Simulation summary

3C-silicon carbide (#216), substitutional Mo impurity at the Si site, net spin 1 μB at charge +1 and 2 μB at charge 0 by r²SCAN + one-dimensional multiphonon theory with HSE06 coupling (remark: from an extrapolated curve; other routes probably dominate; such values missed their lab check badly, and real capture can be far faster) => direct NMP hole capture cross section, 300 K, charge state 0 2.1e-23 cm²
α-quartz silica (#154), Sn–S complex (Sn$_\text{Si}$–S$_\text{O}$), net spin 0 μB at charge 0 and 1 μB at charge -1 by HSE06 + one-dimensional multiphonon theory (remark: one vibration describes it poorly; near or past the s-wave limit, so it only shows fast capture; such values missed their lab check badly, and real capture can be far faster) => σ$_n$(T = 300 K) for direct multiphonon capture of an electron at a defect of charge 0 2e-13 cm², σ$_n$(T = 150 K) for direct multiphonon capture of an electron at a defect of charge 0 2.9e-13 cm², σ$_n$(T = 450 K) for direct multiphonon capture of an electron at a defect of charge 0 1.5e-13 cm², C$_n$ (300 K, direct multiphonon capture, defect charge q = 0 before capture) 3.3e-06 cm³/s, activation energy of the electron capture cross-section near 300 K, charge state 0 -0.02 eV
wurtzite ZnO (P63mc), vacancy of Zn next to interstitial H, net spin 1 μB at charge 0 and 0 μB at charge -1 by HSE06 + one-dimensional multiphonon theory (remark: such values missed their lab check badly, and real capture can be far faster) => σ$_n$(T = 300 K) for direct multiphonon capture of an electron at a defect of charge 0 2.9e-19 cm², σ$_n$(T = 150 K) for direct multiphonon capture of an electron at a defect of charge 0 2.8e-20 cm², σ$_n$(T = 450 K) for direct multiphonon capture of an electron at a defect of charge 0 1.3e-18 cm², C$_n$ (300 K, direct multiphonon capture, defect charge q = 0 before capture) 6.9e-12 cm³/s, activation energy of the electron capture cross-section near 300 K, charge state 0 0.10 eV
HfSiO4 (I41/amd), Cu on Hf's site, net spin 2 μB at charge -1 and 1 μB at charge -2 by HISS + one-dimensional multiphonon theory with HSE06 coupling (remark: from an extrapolated curve; other routes probably dominate; such values missed their lab check badly, and real capture can be far faster) => direct NMP hole capture cross section, 300 K, charge state -2 2.7e-19 cm²
BN (F-43m), interstitial H, net spin 1 μB at charge 0 and 0 μB at charge -1, in a metastable form at charge 0 by HISS + one-dimensional multiphonon theory with HSE06 coupling (remark: from an extrapolated curve; other routes probably dominate; such values missed their lab check badly, and real capture can be far faster) => direct NMP hole capture cross section, 300 K, charge state -1 5.6e-19 cm²
c-indium oxide, vacancy–N complex (V$_\text{O}$–N$_\text{O}$), net spin 1 μB at charge +2 and 0 μB at charge +1, in a metastable form at charge +1 by DD-r²SCAN + one-dimensional multiphonon theory with HSE06 coupling (remark: one charge is never the lowest (negative U); depends on where the coupling is taken; such values missed their lab check badly, and real capture can be far faster) => σ$_n$(T = 300 K) for direct multiphonon capture of an electron at a defect of charge +2 2.9e-15 cm²
diamond cubic silicon (#227), Tc substitutional, net spin 1 μB at charge 0 and 0 μB at charge -1 by r²SCAN + one-dimensional multiphonon theory with HSE06 coupling (remark: other routes probably dominate; such values missed their lab check badly, and real capture can be far faster) => direct NMP hole capture cross section, 300 K, charge state -1 1.2e-20 cm²
sphalerite zinc selenide, Se monovacancy, net spin 1 μB at charge +1 and 0 μB at charge 0 by HISS + one-dimensional multiphonon theory with HSE06 coupling (remark: one charge is never the lowest (negative U); one vibration describes it poorly; other routes probably dominate; such values missed their lab check badly, and real capture can be far faster) => direct NMP hole capture cross section, 300 K, charge state 0 3.5e-15 cm²
wurtzite gallium nitride (#186), vacancy–O complex (V$_\text{N}$–O$_\text{N}$), net spin 1 μB at charge +1 and 0 μB at charge 0 by r²SCAN + one-dimensional multiphonon theory with HSE06 coupling (remark: such values missed their lab check badly, and real capture can be far faster) => σ$_n$(T = 300 K) for direct multiphonon capture of an electron at a defect of charge +1 5.3e-15 cm²
InGaZnO$_4$ (IGZO) (#10), Zn–N complex (Zn$_\text{Ga}$–N$_\text{O}$), with its cations ordered, on the O site with 2 Ga + 2 Zn neighbours at a mean 1.99 Å, net spin 2 μB at charge +2 and 1 μB at charge +1, in a metastable form at charge +2 by HISS + one-dimensional multiphonon theory with HSE06 coupling (remark: one charge is never the lowest (negative U); other routes probably dominate; such values missed their lab check badly, and real capture can be far faster) => σ$_n$(T = 300 K) for direct multiphonon capture of an electron at a defect of charge +2 3.6e-16 cm², direct NMP hole capture cross section, 300 K, charge state +1 1e-19 cm²
tetragonal SrTiO3 (I4/mcm), Ir on Ti's site, net spin 3 μB at charge +2 and 2 μB at charge +1 by HSE06 + one-dimensional multiphonon theory (remark: the carrier changes its orbital on the way; depends on the cell's size; may include a distortion of the host itself; depends on where the coupling is taken; such values missed their lab check badly, and real capture can be far faster) => direct NMP hole capture cross section, 300 K, charge state +1 2.1e-17 cm², direct NMP hole capture cross section, 150 K, charge state +1 1.8e-17 cm², direct NMP hole capture cross section, 450 K, charge state +1 2.4e-17 cm², nonradiative hole capture coefficient at room temperature, direct multiphonon emission, for a centre initially in charge state +1 1.4e-10 cm³/s, E$_a$(σ$_p$) near 300 K, q = +1 before capture 0.01 eV
monoclinic zirconia (#14), substitutional Fe impurity at the Zr site, net spin 6 μB at charge +2 and 5 μB at charge +1 by HSE06 + one-dimensional multiphonon theory (remark: the host also self-traps holes; such values missed their lab check badly, and real capture can be far faster) => direct NMP hole capture cross section, 300 K, charge state +1 8.1e-19 cm², direct NMP hole capture cross section, 150 K, charge state +1 4.3e-20 cm², direct NMP hole capture cross section, 450 K, charge state +1 3.6e-18 cm², nonradiative hole capture coefficient at room temperature, direct multiphonon emission, for a centre initially in charge state +1 5.2e-12 cm³/s, E$_a$(σ$_p$) near 300 K, q = +1 before capture 0.10 eV